Computed values

Q: What does r2SCAN+U give for tetragonal F2 Hf1 Ni1 O2 (space group I41md, tetragonal)?
A: The volume is 12.2 Å3/atom.

Task: estimate the r2SCAN+rVV10 result for rhombohedral Ba3 La1 Sb3 (space group R3c, rhombohedral).
Answer: volume 38.5 Å3/atom